r2SCAN on r2SCAN+rVV10 geometries run on bare AlN(10-10), Hf atom (bonded to 3 N and H, and to 2 N of the surface) of adsorbed HfCp(NMe2)3 (with a ligand detached from its metal), coverage 0.59 per nm² (remark: partly dissociated, with a bond stretched by over 18%; at best metastable, as a reacted form is lower) finished: Bader charge of Hf (ground state) = 2.35 e, Bader charge of Hf (with the core hole, counting its charge) = 2.29 e, adsorbate's gain of Bader electrons with the core hole (which overstates the charge transfer) = 0.46
r²SCAN run on Σ5 (210)[001] symmetric tilt coincidence-site-lattice boundary in CsCl-type NiAl with Ti occupying the Al site, substituting for Al 1.9 Å from the boundary plane, one solute atom per 0.73 nm² (remark: not checked against measurements) finished: segregation energy from a substitutional site in bulk NiAl (negative if bound) = -0.32 eV
LAK on r2SCAN geometries run on indium zinc oxide (amorphous, 1 In per 2 Zn), O atom (bonded to 1 In and 3 Zn; 3.70 Å from the defect) at an O vacancy holding one H (charge -1; as H on metal; the missing O was bonded to 1 In and 3 Zn; nearest metals Zn at 1.9 Å, Zn at 2.1 Å, In at 2.3 Å, Zn at 2.4 Å and Zn at 2.8 Å) (remark: such values missed their lab check; a learned potential made the glass; it may ionize in a larger cell; metals trap two of the electrons, and in HSE06 such forms are almost never as stable as charge +1) finished: quadrupole coupling C_Q of ¹⁷O = 1.64 MHz
HSE06 run on rutile (O₂Ti), Ga_Ti–Ga_Ti, charge -1, spin 1/2, about C2 symmetry, nucleus: Ti with 6 O at 1.92 to 2.01 Å, 4.53 Å from the atom with the most spin, mean of 2 alike (remark: this charge is never the stable one) finished: principal ⁴⁷Ti hyperfine value (smallest in size) = -0.19 MHz, principal ⁴⁷Ti hyperfine value (middle in size) = -0.21 MHz, principal ⁴⁷Ti hyperfine value (largest in size) = -0.54 MHz, core-polarization part of the isotropic ⁴⁷Ti hyperfine coupling = -0.01 MHz
HISS run on interstitial O near the Al₂O₃/GaN(0001) interface, 5.4 Å into the GaN from interface 2, the N face, (000-1), of GaN against Al2O3, bonded to 4 Ga at charge +2, bonded to 2 Ga + 1 N at charge 0, Fermi level at the VBM of GaN, against O2 molecules (remark: one site in one model; includes a wider rearrangement of the stack; the defect moves or rebonds away from this site; not checked against measurements) finished: formation energy (charge +2) = -2.10 eV, formation energy (charge +1) = -0.35 eV
r2SCAN+rVV10 on rescaled r2SCAN geometries run on HfN (space group Fm3̄m, No. 225), V_Hf–P complex (remark: not checked against measurements; the small cell strains the interstitial, raising its energy) finished: log10 of the vacancies per host atom needed to trap half of the P (100 °C) = -35.8, log10 of the vacancies per host atom needed to trap half of the P (400 °C) = -20.1, log10 of the vacancies per host atom needed to trap half of the P (800 °C) = -12.9
r²SCAN run on NTa₂ (space group P3̄1m, No. 162), S hopping between interstitial positions, at rest S takes a site of N and pushes that atom out, at the highest saddle for diffusion in three dimensions, S next to 6 Ta and 1 N, host N displaced off the lattice sites finished: shortest S-Ta distance = 2.28 Å, shortest S-N distance = 2.30 Å, distance of S from the nearest ideal N site (a vacated one) = 0.17 Å
ωB97M(2) with measured sublimation enthalpies and rev-vdW-DF2's formation energy of the solid run on reaction 5 TiCpCl3(g) + 7 SiH3CH3(g) → Ti5Si3(s) + 5 CpH(g) + 7/2 C2H4(g) + 4 SiH3Cl(g) + 11 HCl(g) (remark: the same calculation in ωB97M-V missed its lab check) finished: reaction enthalpy at 298 K = 19.01 eV